Q: What does r2SCAN+rVV10 give for a C atom (bonded to 3 H and C; one of 12 alike) of intact adsorbed Hf(OtBu)4 on pristine copper (111) substrate (coverage = 0.67/nm2)?
A: The bond length C-H is 1.09 Å, the bond length C-C is 1.53 Å and the height above the adsorbate-free surface's top heavy atom is 4.6 Å.

Task: estimate the r2SCAN+rVV10 result for a C atom (bonded to 3 H and C; one of 4 alike) of intact adsorbed Hf(NEtMe)4 on distorted cubic TaN(100) without adsorbates (coverage = 0.65/nm2) (remark: the thin slab distorts; the surface is metastable, as it has a lower form).
Answer: bond length C-H 1.09 Å, bond length C-C 1.53 Å and height above the adsorbate-free surface's top heavy atom 5.6 Å